Calculated properties

formula, space group, functional, remark, result
Sr2AlRhO6, "Fm-3m, No. 225", r²SCAN, "With all its spins parallel, the crystal lies 13 meV per spin above this order in r2SCAN, which is far more than in the model. So its spins don't follow the model, and none of these values can be relied on", mean combined spin moment of each Rh atom and the polarization it induces 1.72 μ_B
rock-salt CrN, Fm-3m, r²SCAN, "With all its spins parallel, the crystal lies 249 meV per spin above this order in r2SCAN, which is far more than in the model. So its spins don't follow the model, and none of these values can be relied on", mean combined spin moment of each Cr atom and the polarization it induces 2.67 μ_B
CaMnSi2O6, "C2/c, No. 15", r2SCAN+U, -, mean combined spin moment of each Mn atom and the polarization it induces 5 μ_B
LiReF6, "R-3, No. 148", r²SCAN, -, mean combined spin moment of each Re atom and the polarization it induces 2 μ_B